Simulation summary

Q: What does PBEsol give for the (100) facet of BaIr₂GaSn intermetallic (P4/nmm, tetragonal) (film thickness 6.6 Å)?
A: The work function Φ is 3.62 eV.